NO on Ru(0001) precovered with 1.3 ethylbenzene molecules per nm², 1.59 nm² cell, PhEt: ethylbenzene
functional: rev-vdW-DF2
smallest bond length between N of the adsorbate and Ru of the surface: 1.99 angstrom
smallest bond length between O of the adsorbate and Ru of the surface: 2.24 angstrom
length of the N–O bond in the adsorbed state: 1.30 angstrom